r2SCAN+rVV10 predicts that antipolar o-Hf<sub>0.5</sub>Zr<sub>0.5</sub>O<sub>2</sub> (Pbca) with 6.25% Mg cation substitution compensated by 3.12% vacancies on the O sublattice (on a (001) polar-phase template at -2% epitaxial strain, in its own energetically favored orientation, one Hf<sub>15</sub>Zr<sub>15</sub>Mg<sub>2</sub>O<sub>62</sub> quasirandom configuration) has an average effective coordination number of Mg of 5.7, a mean bond length of magnesium atoms of 2.116 Å, an average effective coordination number of Hf of 6.7, a mean bond length of hafnium atoms of 2.124 Å, an average effective coordination number of Zr of 6.6 and a mean bond length of zirconium atoms of 2.139 Å.